First-principles data

Vanadium incorporated on the Si sublattice in monoclinic Cu₂ZnSiTe₂Se₂ (C2) was studied in r2SCAN, against HSE06's band edges, where its defect's acceptor level, above the valence-band top equals 0.67 eV and its defect's deepest level, from the nearer band edge equals 0.67 eV.
An interstitial F atom (Fᵢ) in monoclinic Be₂Sn₂AsP₃ (C2) was studied in r2SCAN, against HSE06's band edges, where its defect's acceptor level, above the valence-band top equals 0.43 eV and its defect's deepest level, from the nearer band edge equals 0.43 eV.
Within r2SCAN+rVV10, against HSE06's band edges, Ca incorporated on the In sublattice (Ca_In) in InAs is found to have a defect's acceptor level, above the valence-band top of 0.05 eV and a defect's deepest level, from the nearer band edge of 0.05 eV.
Mn incorporated on the Al sublattice (Mn_Al) in monoclinic CuCdAlS₃ (Cm) was studied in r2SCAN, against HSE06's band edges, where its defect's acceptor level, above the valence-band top equals 0.71 eV, its defect's deepest level, from the nearer band edge equals 0.71 eV, its peak of the defect's emission equals 1.12 eV and its defect's classical barrier to capture equals 3.33 eV.
In incorporated on the Si sublattice (In_Si) in Zn₂SiO₄-I was studied in r2SCAN, against HSE06's band edges, where its defect's acceptor level, above the valence-band top equals 1.95 eV, its peak of the defect's emission equals 1.93 eV and its defect's classical barrier to capture equals 0.97 eV.
Within r2SCAN, against HSE06's band edges, a native O interstitial (Oᵢ) in tetragonal Ba₃Y₂O₆ (I4/mmm) is found to have a defect's acceptor level, above the valence-band top of 1.10 eV and a defect's deepest level, from the nearer band edge of 1.10 eV.
Within a hydrogen-like model (on r2SCAN+rVV10's band mass), an interstitial P atom (Pᵢ) in cubic In₇AlSb₈ (F4̄3m) (remark: a hydrogen-like estimate) is found to have a defect's acceptor level, above the valence-band top of 0.03 eV and a defect's deepest level, from the nearer band edge of 0.03 eV.
Mg incorporated on the Al sublattice (Mg_Al) in cubic In₇AlAs₈ (F4̄3m) was studied in a hydrogen-like model (on r2SCAN+rVV10's band mass) (remark: a hydrogen-like estimate), where its defect's acceptor level, above the valence-band top equals 0.04 eV and its defect's deepest level, from the nearer band edge equals 0.04 eV.
Cu incorporated on the Si sublattice (Cu_Si) in 2H-SiC (P6₃mc) was studied in r2SCAN, against HSE06's band edges, where its defect's acceptor level, above the valence-band top equals 1.43 eV and its defect's deepest level, from the nearer band edge equals 1.43 eV.
Within r2SCAN, against HSE06's band edges, a native O interstitial (Oᵢ) in cubic SrTiO₃ (Pm3̄m) is found to have a defect's acceptor level, above the valence-band top of 2.13 eV and a defect's deepest level, from the nearer band edge of 1.21 eV.
Zr incorporated on the As sublattice (Zr_As) in monoclinic AsIO₅ (Cc) was studied in r2SCAN, against HSE06's band edges, where its defect's acceptor level, above the valence-band top equals 1.05 eV and its defect's deepest level, from the nearer band edge equals 1.05 eV.
P incorporated on the Se sublattice (P_Se) in tetragonal Al₄C₂SeS (I4̄) was studied in r2SCAN, against HSE06's band edges, where its defect's acceptor level, above the valence-band top equals 0.70 eV and its defect's deepest level, from the nearer band edge equals 0.70 eV.
Within r2SCAN, against HSE06's band edges, Ag on Zn's site in Mg2ZnS3 (Cc) is found to have a defect's acceptor level, above the valence-band top of 1.59 eV.
Within r2SCAN, against HSE06's band edges, Hg on Ga's site in Ga3AlN4 (Cm) is found to have a defect's acceptor level, above the valence-band top of 1.12 eV and a defect's deepest level, from the nearer band edge of 1.12 eV.
Within r2SCAN, against HSE06's band edges, interstitial C in Cu2SiTe2Se (Cmc21) is found to have a defect's acceptor level, above the valence-band top of 0.25 eV and a defect's deepest level, from the nearer band edge of 0.25 eV.
Within a hydrogen-like model (on r2SCAN+rVV10's band mass), Li incorporated on the Hg sublattice (Li_Hg) in monoclinic Ag₂HgGeSe₂S₂ (C2) (remark: a hydrogen-like estimate) is found to have a defect's acceptor level, above the valence-band top of 0.04 eV and a defect's deepest level, from the nearer band edge of 0.04 eV.
Ga incorporated on the As sublattice (Ga_As) in monoclinic Be₂Ge₂As₃P (C2) was studied in r2SCAN, against HSE06's band edges, where its defect's acceptor level, above the valence-band top equals 0.77 eV and its defect's deepest level, from the nearer band edge equals 0.56 eV.
Within r2SCAN, against HSE06's band edges, Sc on Zr's site in Pb8Zr5Ti3O24 (Pm) is found to have a defect's acceptor level, above the valence-band top of 0.34 eV, a defect's deepest level, from the nearer band edge of 0.34 eV, a peak of the defect's emission of 2.37 eV and a defect's classical barrier to capture of 1.54 eV.
An interstitial P atom (Pᵢ) in triclinic TbCuW₂O₈ (P1̄) was studied in r2SCAN, against HSE06's band edges (remark: 4f levels left out), where its defect's acceptor level, above the valence-band top equals 2.22 eV.
As on Te's site in Mg4CdTe5 (P3m1) was studied in r2SCAN+rVV10, against HSE06's band edges, where its defect's acceptor level, above the valence-band top equals 0.75 eV and its defect's deepest level, from the nearer band edge equals 0.75 eV.
Si on Sb's site in Zn2Sn2Sb3As (C2) was studied in a hydrogen-like model (on r2SCAN+rVV10's band mass) (remark: a hydrogen-like estimate), where its defect's acceptor level, above the valence-band top equals 0.02 eV and its defect's deepest level, from the nearer band edge equals 0.02 eV.
Sc incorporated on the Ge sublattice (Sc_Ge) in perovskite ZnGeO₃ (Pnma) was studied in r2SCAN, against HSE06's band edges, where its defect's acceptor level, above the valence-band top equals 0.71 eV and its defect's deepest level, from the nearer band edge equals 0.71 eV.
Ni on Si's site in Ag2CdSiTeS3 (Cm) was studied in r2SCAN, against HSE06's band edges, where its defect's acceptor level, above the valence-band top equals 0.41 eV, its defect's deepest level, from the nearer band edge equals 0.41 eV, its peak of the defect's emission equals 0.97 eV and its defect's classical barrier to capture equals 2.01 eV.
Within r2SCAN, against HSE06's band edges, a native O interstitial (Oᵢ) in monoclinic Ba₂Y₂O₅ (C2/m) is found to have a defect's acceptor level, above the valence-band top of 1.97 eV and a defect's deepest level, from the nearer band edge of 2.02 eV.